Calculations on H2 K1 O3 P1 S1 in #8 with r²SCAN yield a maximum squared thickness-shear coupling factor of 10.2 %, a max. e31,f (clamped film) of 0.30 C/m² and a maximum piezoelectric energy-harvesting figure of merit (FOM) of 1.5 GPa.